We ran LAK ΔSCF on r²SCAN geometries on amorphous GaZnO_x (Ga/Zn = 2/1) (quenched structure 6, no defects) (remark: such values missed their lab check; a learned potential made the glass) and found that its average O 1s − Ga 2p core-level binding energy difference minus that of crystalline β-Ga2O3 is -0.10 eV and its Δ[EB(O 1s) − EB(Zn 2p)] (mean binding energies, relative to crystalline ZnO) is 0.05 eV.